Calculated properties

When an O atom (in a molecule with no bond to the surface; bonded to S) of intact adsorbed MeSO3H on α-cristobalite SiO2(101) with 4.9 single silanols per nm² (coverage 0.61 per nm²) is calculated with r2SCAN on r2SCAN+rVV10 geometries, the Bader charge of O (ground state) is -1.31 e, the Bader charge of O (with the core hole, counting its charge) is -0.71 e and the adsorbate's gain of Bader electrons with the core hole (which overstates the charge transfer) is 0.07. We ran HSE06 hybrid DFT on S on Si's site in diamond cubic Si (Fd-3m) (in its lowest form at each charge) and found that its change in formation energy at a hydrostatic volume change of -1.5% (charge 0) is -15 meV, its change in formation energy at a hydrostatic volume change of +1.5% (charge 0) is 10 meV, its change in formation energy at -2% biaxial strain in the (001) plane (charge 0) is -90 meV, its change in formation energy at +2% biaxial strain in the (001) plane (charge 0) is -47 meV, its change in formation energy at -1% strain under uniaxial stress along [110] (charge 0) is -20 meV and its change in formation energy at +1% strain under uniaxial stress along [110] (charge 0) is -16 meV. When HfCoP (Pnma) (r2SCAN structure, axes b < a < c) is calculated with LAK + Boltzmann transport with a constant mean free path (remark: the same calculation in r2SCAN missed its lab check; its Fermi surface is small, so slight doping could change this greatly), the ordinary weak-field Hall coefficient at 295 K (negative if electron-like) (field along a) is -201 ×10⁻¹⁰ m³/C, the ordinary weak-field Hall coefficient at 295 K (negative if electron-like) (field along b) is 34.9 ×10⁻¹⁰ m³/C, the ordinary weak-field Hall coefficient at 295 K (negative if electron-like) (field along c) is 126 ×10⁻¹⁰ m³/C and the ordinary weak-field Hall coefficient at 295 K (negative if electron-like) (averaged over directions) is -13.2 ×10⁻¹⁰ m³/C. We ran rev-vdW-DF2//r2SCAN+rVV10 on FC6H4NH2 adsorbed on amorphous Al₂O₃ film surface with an areal OH density of 7.2/nm² (1.11 nm² cell) (remark: not checked against measurements; one patch of a glass that a learned potential made; the slab has a lower form) and found that its molecular adsorption energy (negative if bound) is -1.30 eV.